Relaxed structures from a DFT study of Ru at the coincidence interface of Rh(111) with Ta-terminated WC-type TaN(0001)

They can include metastable forms and reference structures, such as a clean host or a free molecule. Learned potentials proposed many of the starting structures, and made any amorphous part.

A slab (N39Rh96RuTa52, net moment 2.5 μB), relaxed in r2SCAN with the first 42 atoms held:
188
Lattice="10.7495 0 0 -5.3747 9.3093 0 0 0 34.85" pbc="T T F"
N 0.803 2.876 13.643
N 3.677 3.555 13.647
N -1.272 5.027 13.647
N 1.627 5.719 13.626
N 4.501 6.427 13.643
N -0.423 7.855 13.643
N 2.477 8.576 13.647
N 10.725 0.002 13.669
N 2.876 0.699 13.669
N 5.783 1.403 13.678
N 8.663 2.167 13.678
N 6.561 4.279 13.678
N -3.345 7.148 13.669
Ta 4.581 0.181 15.133
Ta 7.5 0.917 15.143
Ta -0.427 1.738 15.133
Ta 2.408 2.373 15.134
Ta 5.281 3.034 15.143
Ta 8.224 3.897 15.143
Ta 0.376 4.587 15.11
Ta 3.234 5.202 15.11
Ta 6.103 5.931 15.133
Ta -1.661 6.716 15.134
Ta 1.272 7.369 15.11
Ta 4.135 8.069 15.134
Ta -3.747 8.822 15.115
Rh 1.627 5.719 17.247
Rh 1.612 1.021 17.314
Rh 0.365 3.272 17.317
Rh 3.107 3.513 17.302
Rh -1.023 5.542 17.302
Rh 4.377 5.85 17.317
Rh 0.139 8.036 17.317
Rh -2.434 8.082 17.314
Rh 2.798 8.104 17.302
Rh 5.704 8.055 17.314
Rh 9.627 0.943 17.37
Rh 4.24 1.18 17.37
Rh 7.139 5.726 17.37
Rh 6.875 1.106 17.512
Rh 8.373 3.261 17.512
Rh 5.757 3.482 17.512
Ru -2.093 8.347 4.726
Ta 4.552 0.258 6.492
Ta 7.417 0.946 6.506
Ta -0.44 1.661 6.505
Ta 2.444 2.415 6.481
Ta 5.346 3.097 6.51
Ta 8.242 3.809 6.505
Ta 0.392 4.526 6.505
Ta 3.282 5.241 6.514
Ta 6.148 5.93 6.482
Ta -1.67 6.634 6.491
Ta 1.253 7.38 6.479
Ta 4.106 8.102 6.508
Ta -3.787 8.833 6.492
N 10.693 0 7.982
N 2.865 0.713 7.956
N 5.785 1.445 7.983
N 8.656 2.14 7.968
N 0.802 2.861 7.963
N 3.689 3.573 7.967
N 6.581 4.284 7.966
N -1.26 4.972 7.98
N 1.633 5.722 7.963
N 4.521 6.429 7.966
N -3.34 7.145 7.956
N -0.433 7.867 7.954
N 2.461 8.58 7.963
Ta 4.524 0.23 9.367
Ta 7.418 0.947 9.374
Ta -0.441 1.663 9.373
Ta 2.454 2.376 9.363
Ta 5.348 3.093 9.377
Ta 8.241 3.809 9.374
Ta 0.387 4.526 9.368
Ta 3.281 5.241 9.371
Ta 6.175 5.957 9.366
Ta -1.681 6.672 9.365
Ta 1.215 7.392 9.359
Ta 4.108 8.106 9.373
Ta -3.75 8.823 9.368
N 2.869 0.704 10.804
N 5.765 1.421 10.813
N 8.656 2.143 10.812
N 0.802 2.855 10.804
N 3.694 3.564 10.807
N 6.585 4.286 10.812
N -1.272 5.005 10.806
N 1.627 5.721 10.797
N 4.523 6.435 10.806
N -3.337 7.151 10.804
N -0.44 7.868 10.798
N 2.458 8.586 10.805
N 5.349 9.303 10.811
Ta 4.528 0.224 12.248
Ta 2.456 2.373 12.245
Ta 0.384 4.53 12.237
Ta 3.279 5.237 12.237
Ta 6.168 5.955 12.249
Ta -1.685 6.675 12.244
Ta 1.219 7.391 12.235
Ta 4.111 8.11 12.248
Ta -3.747 8.822 12.248
Ta 7.423 0.948 12.257
Ta -0.438 1.67 12.251
Ta 5.347 3.086 12.257
Ta 8.236 3.815 12.257
Rh 0.28 0.28 19.592
Rh 2.969 0.304 19.591
Rh 5.607 0.268 19.641
Rh 8.294 0.281 19.634
Rh -1.007 2.583 19.64
Rh 1.672 2.638 19.6
Rh 4.337 2.673 19.634
Rh -2.36 4.903 19.634
Rh 0.319 4.923 19.601
Rh 2.981 4.984 19.601
Rh 5.672 5.006 19.64
Rh -1.058 7.228 19.601
Rh -3.728 7.272 19.592
Rh 1.596 7.259 19.601
Rh 4.281 7.299 19.6
Rh 7.006 2.619 19.704
Rh 0.309 1.83 21.802
Rh 2.985 1.847 21.803
Rh 5.654 1.846 21.83
Rh 8.356 1.833 21.829
Rh -1.035 4.151 21.812
Rh 1.65 4.168 21.799
Rh 4.331 4.196 21.812
Rh 7.017 4.18 21.83
Rh -2.397 6.491 21.803
Rh 0.28 6.487 21.799
Rh 2.973 6.513 21.799
Rh 5.668 6.522 21.802
Rh -3.741 8.826 21.792
Rh -1.075 8.817 21.803
Rh 1.607 8.821 21.812
Rh 4.315 8.83 21.802
Rh 1.641 1.068 24.012
Rh 4.32 1.062 24.011
Rh 7.01 1.065 24.013
Rh 9.708 1.068 24.01
Rh 0.302 3.396 24.007
Rh 2.983 3.398 24.005
Rh 5.666 3.4 24.013
Rh 8.361 3.397 24.013
Rh -1.049 5.722 24.005
Rh 1.637 5.724 23.998
Rh 4.321 5.731 24.007
Rh 7.009 5.731 24.011
Rh -2.397 8.049 24.012
Rh 0.289 8.045 24.007
Rh 2.978 8.052 24.005
Rh 5.668 8.055 24.012
Rh 0.294 0.295 26.194
Rh 2.979 0.292 26.194
Rh 5.666 0.292 26.188
Rh 8.356 0.294 26.187
Rh -1.049 2.621 26.187
Rh 1.639 2.621 26.19
Rh 4.323 2.62 26.187
Rh 7.011 2.622 26.187
Rh 0.293 4.948 26.187
Rh 2.98 4.95 26.186
Rh -2.396 4.95 26.187
Rh 5.666 4.95 26.188
Rh -3.74 7.277 26.194
Rh -1.054 7.274 26.19
Rh 1.635 7.275 26.187
Rh 4.323 7.279 26.189
Rh 0.299 1.848 28.345
Rh 2.987 1.845 28.346
Rh 5.673 1.845 28.341
Rh 8.36 1.847 28.341
Rh -1.046 4.173 28.341
Rh 1.643 4.173 28.34
Rh 4.329 4.174 28.341
Rh 7.015 4.173 28.341
Rh -2.392 6.499 28.345
Rh 0.297 6.499 28.34
Rh 2.984 6.502 28.34
Rh 5.67 6.501 28.345
Rh -3.734 8.828 28.349
Rh -1.046 8.826 28.345
Rh 1.64 8.828 28.341
Rh 4.328 8.83 28.346

A slab (N39Rh95RuTa52, net moment 3.3 μB), relaxed in r2SCAN with the first 42 atoms held:
187
Lattice="10.7495 0 0 -5.3747 9.3093 0 0 0 34.85" pbc="T T F"
N 0.803 2.876 13.643
N 3.677 3.555 13.647
N -1.272 5.027 13.647
N 1.627 5.719 13.626
N 4.501 6.427 13.643
N -0.423 7.855 13.643
N 2.477 8.576 13.647
N 10.725 0.002 13.669
N 2.876 0.699 13.669
N 5.783 1.403 13.678
N 8.663 2.167 13.678
N 6.561 4.279 13.678
N -3.345 7.148 13.669
Ta 4.581 0.181 15.133
Ta 7.5 0.917 15.143
Ta -0.427 1.738 15.133
Ta 2.408 2.373 15.134
Ta 5.281 3.034 15.143
Ta 8.224 3.897 15.143
Ta 0.376 4.587 15.11
Ta 3.234 5.202 15.11
Ta 6.103 5.931 15.133
Ta -1.661 6.716 15.134
Ta 1.272 7.369 15.11
Ta 4.135 8.069 15.134
Ta -3.747 8.822 15.115
Rh 1.627 5.719 17.247
Rh 1.612 1.021 17.314
Rh 0.365 3.272 17.317
Rh 3.107 3.513 17.302
Rh -1.023 5.542 17.302
Rh 4.377 5.85 17.317
Rh 0.139 8.036 17.317
Rh -2.434 8.082 17.314
Rh 2.798 8.104 17.302
Rh 5.704 8.055 17.314
Rh 9.627 0.943 17.37
Rh 4.24 1.18 17.37
Rh 7.139 5.726 17.37
Rh 6.875 1.106 17.512
Rh 8.373 3.261 17.512
Rh 5.757 3.482 17.512
Ta 4.521 0.229 6.504
Ta 7.415 0.946 6.505
Ta -0.44 1.661 6.504
Ta 2.454 2.377 6.503
Ta 5.349 3.093 6.505
Ta 8.241 3.809 6.505
Ta 0.386 4.525 6.5
Ta 3.282 5.241 6.5
Ta 6.175 5.957 6.504
Ta -1.681 6.674 6.503
Ta 1.214 7.391 6.5
Ta 4.108 8.107 6.503
Ta -3.748 8.822 6.505
N 2.868 0.705 7.97
N 5.762 1.422 7.971
N 8.656 2.139 7.971
N 0.8 2.854 7.968
N 3.695 3.569 7.968
N 6.588 4.287 7.971
N -1.269 5.003 7.968
N 1.627 5.719 7.964
N 4.522 6.436 7.968
N -3.335 7.152 7.97
N -0.441 7.868 7.968
N 2.455 8.585 7.968
N 5.349 9.301 7.97
Ta 4.522 0.228 9.37
Ta 7.417 0.946 9.371
Ta -0.44 1.663 9.37
Ta 2.455 2.376 9.367
Ta 5.348 3.092 9.371
Ta 8.241 3.81 9.371
Ta 0.386 4.526 9.363
Ta 3.281 5.241 9.363
Ta 6.174 5.958 9.37
Ta -1.682 6.674 9.367
Ta 1.215 7.391 9.363
Ta 4.109 8.107 9.367
Ta -3.748 8.822 9.37
N 2.87 0.704 10.811
N 5.765 1.421 10.812
N 8.655 2.143 10.812
N 0.8 2.855 10.804
N 3.696 3.566 10.805
N 6.585 4.285 10.812
N -1.272 5.005 10.805
N 1.627 5.719 10.796
N 4.521 6.435 10.804
N -3.337 7.151 10.811
N -0.44 7.867 10.804
N 2.458 8.588 10.805
N 5.349 9.303 10.81
Ta 2.456 2.373 12.246
Ta 0.384 4.53 12.235
Ta 3.279 5.237 12.235
Ta -1.685 6.675 12.246
Ta 1.219 7.391 12.235
Ta 4.111 8.11 12.246
Ta 4.528 0.224 12.25
Ta 7.423 0.948 12.256
Ta -0.439 1.67 12.25
Ta 5.347 3.086 12.256
Ta 8.236 3.815 12.256
Ta 6.167 5.955 12.25
Ta -3.748 8.822 12.251
Rh 0.276 0.277 19.591
Rh 2.966 0.302 19.59
Rh 5.604 0.266 19.641
Rh 8.291 0.278 19.634
Rh -1.01 2.58 19.64
Rh 1.669 2.636 19.601
Rh 4.334 2.671 19.633
Rh -2.363 4.899 19.632
Rh 0.315 4.92 19.601
Rh 2.977 4.981 19.601
Rh 5.668 5.004 19.64
Rh -1.061 7.226 19.602
Rh -3.731 7.27 19.59
Rh 1.593 7.256 19.601
Rh 4.278 7.296 19.601
Rh 7.003 2.617 19.704
Rh 0.305 1.827 21.805
Rh 2.979 1.844 21.805
Rh 5.647 1.844 21.83
Rh 8.352 1.83 21.83
Rh -1.043 4.149 21.806
Rh 1.645 4.163 21.801
Rh 4.328 4.194 21.805
Rh 7.012 4.176 21.833
Rh -2.402 6.487 21.806
Rh 0.275 6.482 21.799
Rh 2.968 6.508 21.799
Rh 5.663 6.518 21.805
Rh -3.745 8.818 21.785
Rh -1.081 8.813 21.803
Rh 1.602 8.817 21.811
Rh 4.311 8.826 21.803
Rh 1.634 1.075 24.021
Rh 4.316 1.056 24.008
Rh 7.003 1.062 24.014
Rh 9.699 1.062 24.008
Rh 0.305 3.386 24.016
Rh 2.967 3.388 24.013
Rh 5.657 3.396 24.015
Rh 8.357 3.392 24.015
Rh -1.054 5.714 24.007
Rh 1.631 5.722 23.995
Rh 4.314 5.723 24.009
Rh 7.003 5.727 24.014
Rh -2.405 8.046 24.013
Rh 0.281 8.039 24.008
Rh 2.973 8.046 24.006
Rh 5.664 8.052 24.013
Rh 0.295 0.304 26.189
Rh 2.963 0.302 26.19
Rh 5.656 0.289 26.185
Rh 8.351 0.289 26.184
Rh -1.039 2.615 26.183
Ru 1.632 2.615 26.218
Rh 4.299 2.615 26.183
Rh 7.004 2.618 26.184
Rh -2.4 4.943 26.189
Rh 0.295 4.928 26.183
Rh 2.964 4.929 26.183
Rh 5.656 4.944 26.19
Rh -3.747 7.276 26.196
Rh -1.062 7.268 26.187
Rh 1.628 7.267 26.184
Rh 4.316 7.273 26.187
Rh 0.3 1.849 28.34
Rh 2.97 1.845 28.341
Rh 5.667 1.838 28.335
Rh 8.351 1.84 28.335
Rh -1.054 4.167 28.345
Rh 1.635 4.157 28.337
Rh 4.322 4.168 28.346
Rh 7.007 4.165 28.338
Rh -2.397 6.495 28.342
Rh 0.289 6.495 28.334
Rh 2.976 6.497 28.334
Rh 5.66 6.497 28.341
Rh -1.052 8.819 28.338
Rh 1.632 8.822 28.334
Rh 4.318 8.823 28.34
Rh -3.743 8.822 28.353

A slab (N39Rh95RuTa52, net moment 3.8 μB), relaxed in r2SCAN with the first 42 atoms held:
187
Lattice="10.7495 0 0 -5.3747 9.3093 0 0 0 34.85" pbc="T T F"
N 0.803 2.876 13.643
N 3.677 3.555 13.647
N -1.272 5.027 13.647
N 1.627 5.719 13.626
N 4.501 6.427 13.643
N -0.423 7.855 13.643
N 2.477 8.576 13.647
N 10.725 0.002 13.669
N 2.876 0.699 13.669
N 5.783 1.403 13.678
N 8.663 2.167 13.678
N 6.561 4.279 13.678
N -3.345 7.148 13.669
Ta 4.581 0.181 15.133
Ta 7.5 0.917 15.143
Ta -0.427 1.738 15.133
Ta 2.408 2.373 15.134
Ta 5.281 3.034 15.143
Ta 8.224 3.897 15.143
Ta 0.376 4.587 15.11
Ta 3.234 5.202 15.11
Ta 6.103 5.931 15.133
Ta -1.661 6.716 15.134
Ta 1.272 7.369 15.11
Ta 4.135 8.069 15.134
Ta -3.747 8.822 15.115
Rh 1.627 5.719 17.247
Rh 1.612 1.021 17.314
Rh 0.365 3.272 17.317
Rh 3.107 3.513 17.302
Rh -1.023 5.542 17.302
Rh 4.377 5.85 17.317
Rh 0.139 8.036 17.317
Rh -2.434 8.082 17.314
Rh 2.798 8.104 17.302
Rh 5.704 8.055 17.314
Rh 9.627 0.943 17.37
Rh 4.24 1.18 17.37
Rh 7.139 5.726 17.37
Rh 6.875 1.106 17.512
Rh 8.373 3.261 17.512
Rh 5.757 3.482 17.512
Ta 4.521 0.229 6.504
Ta 7.415 0.946 6.505
Ta -0.44 1.661 6.504
Ta 2.454 2.376 6.503
Ta 5.349 3.093 6.505
Ta 8.241 3.809 6.505
Ta 0.386 4.525 6.5
Ta 3.281 5.241 6.5
Ta 6.175 5.957 6.504
Ta -1.681 6.674 6.503
Ta 1.214 7.391 6.5
Ta 4.108 8.107 6.503
Ta -3.748 8.822 6.505
N 2.868 0.705 7.97
N 5.762 1.422 7.971
N 8.656 2.139 7.971
N 0.8 2.854 7.968
N 3.695 3.569 7.968
N 6.588 4.287 7.971
N -1.269 5.003 7.968
N 1.627 5.719 7.964
N 4.522 6.436 7.968
N -3.335 7.152 7.97
N -0.441 7.868 7.968
N 2.455 8.585 7.968
N 5.349 9.301 7.97
Ta 4.522 0.228 9.37
Ta 7.417 0.946 9.371
Ta -0.44 1.663 9.37
Ta 2.455 2.376 9.367
Ta 5.348 3.092 9.371
Ta 8.241 3.81 9.371
Ta 0.386 4.526 9.363
Ta 3.281 5.241 9.363
Ta 6.174 5.957 9.37
Ta -1.682 6.674 9.367
Ta 1.215 7.391 9.363
Ta 4.109 8.107 9.367
Ta -3.748 8.822 9.37
N 2.87 0.704 10.811
N 5.765 1.421 10.812
N 8.655 2.143 10.812
N 0.8 2.855 10.804
N 3.696 3.566 10.805
N 6.585 4.285 10.812
N -1.272 5.005 10.805
N 1.627 5.719 10.796
N 4.521 6.435 10.804
N -3.337 7.151 10.811
N -0.44 7.867 10.804
N 2.458 8.588 10.805
N 5.349 9.303 10.811
Ta -0.439 1.67 12.25
Ta 2.456 2.373 12.246
Ta 0.384 4.53 12.235
Ta 3.279 5.237 12.235
Ta -1.685 6.675 12.246
Ta 1.219 7.391 12.235
Ta 4.111 8.11 12.246
Ta 4.528 0.224 12.25
Ta 7.423 0.948 12.256
Ta 5.347 3.086 12.256
Ta 8.236 3.815 12.256
Ta 6.167 5.955 12.25
Ta -3.748 8.822 12.251
Rh 0.276 0.277 19.593
Rh 2.966 0.302 19.592
Rh 5.603 0.265 19.639
Rh 8.291 0.277 19.633
Rh -1.009 2.58 19.639
Rh 1.669 2.636 19.6
Rh 4.333 2.672 19.633
Rh -2.363 4.901 19.633
Rh 0.315 4.92 19.601
Rh 2.977 4.982 19.601
Rh 5.667 5.006 19.64
Rh -1.061 7.226 19.601
Rh -3.731 7.27 19.592
Rh 1.593 7.257 19.601
Rh 4.278 7.297 19.6
Rh 7.003 2.617 19.704
Rh 0.304 1.826 21.803
Rh 2.979 1.844 21.804
Rh 5.65 1.844 21.826
Rh 8.349 1.831 21.826
Rh -1.04 4.147 21.812
Rh 1.645 4.165 21.799
Rh 4.325 4.194 21.812
Rh 7.012 4.174 21.826
Rh -2.402 6.488 21.804
Rh 0.275 6.483 21.799
Rh 2.967 6.51 21.799
Rh 5.662 6.519 21.803
Rh -3.746 8.823 21.793
Rh -1.08 8.813 21.803
Rh 1.602 8.817 21.812
Rh 4.31 8.826 21.804
Rh 1.635 1.064 24.013
Rh 4.316 1.059 24.004
Rh 7.004 1.062 24.011
Rh 9.699 1.065 24.004
Rh 0.295 3.391 24.008
Rh 2.977 3.392 24.006
Rh 5.661 3.396 24.012
Rh 8.353 3.392 24.011
Rh -1.057 5.717 24.006
Rh 1.631 5.72 23.998
Rh 4.316 5.727 24.008
Rh 7.003 5.724 24.004
Rh -2.403 8.044 24.013
Rh 0.282 8.041 24.009
Rh 2.972 8.049 24.006
Rh 5.661 8.051 24.014
Rh 0.29 0.289 26.207
Rh 2.97 0.286 26.206
Rh 5.659 0.288 26.186
Rh 8.349 0.29 26.186
Rh -1.057 2.616 26.186
Rh 1.633 2.622 26.19
Rh 4.316 2.614 26.185
Rh 7.004 2.617 26.192
Rh -2.404 4.945 26.186
Rh 0.284 4.942 26.19
Rh 2.974 4.944 26.19
Rh 5.66 4.946 26.186
Rh -3.748 7.276 26.207
Rh -1.056 7.266 26.19
Rh 1.628 7.272 26.19
Rh 4.31 7.272 26.19
Rh 0.302 1.828 28.35
Rh 5.661 1.837 28.341
Rh 8.356 1.84 28.341
Rh -1.054 4.168 28.343
Rh 1.635 4.166 28.342
Rh 4.321 4.168 28.343
Rh 7.007 4.173 28.341
Rh 0.286 6.495 28.342
Rh 2.978 6.498 28.342
Ru -3.743 8.823 28.28
Rh 1.632 8.823 28.343
Rh 2.97 1.825 28.351
Rh -2.408 6.51 28.351
Rh 5.669 6.512 28.351
Rh -1.071 8.82 28.35
Rh 4.336 8.824 28.352
